* rhombohedral ZnAlSbTe (R3m): HSE06+D3 net magnetization 0.00 μB per atom
* monoclinic Zn16Ga8AsO16N7 (Pm): B3LYP net magnetization 0.00 μB per atom
* rhombohedral neodymium gallium selenide Nd2Ga2Se (R-3m): r²SCAN (remark: 4f moments left out) net magnetization 0.00 μB per atom
* monoclinic TaSb3O7 (P21): r²SCAN net magnetization 0.00 μB per atom
* monoclinic CaSb10O10S6 (C2/c): HSE net magnetization 0.00 μB per atom
* tetragonal lanthanum tin telluride La2SnTe (I41/amd): r²SCAN net magnetization 0.00 μB per atom
* orthorhombic intermetallic Sr3Ni2Ga9 (Immm): r2SCAN+rVV10 net magnetization 0.00 μB per atom
* monoclinic intermetallic La3Pt8Ga3 (C2/m): r²SCAN net magnetization 0.00 μB per atom
* monoclinic iron rhodium antimonide FeRhSb6 (C2/m): r²SCAN net magnetization 0.00 μB per atom
* monoclinic cobalt palladium telluride Co3PdTe8 (C2/m): r2SCAN+rVV10 net magnetization 0.00 μB per atom
* CaCu2Si2 (I4/mmm): r²SCAN net magnetization 0.00 μB per atom
* hexagonal lanthanum magnesium nickel boride LaMgNi8B2 (P6/mmm): r²SCAN net magnetization 0.00 μB per atom
* tetragonal intermetallic La2Zn7Al (P-4m2): r²SCAN net magnetization 0.00 μB per atom
* SbTe2Se6 (C2/m): r2SCAN+rVV10 net magnetization 0.00 μB per atom
* hexagonal intermetallic ZrMn6AlSn5 (P-6m2): r²SCAN net magnetization 0.00 μB per atom
* Ca3Ag3Zn2 (Cmcm): r²SCAN net magnetization 0.00 μB per atom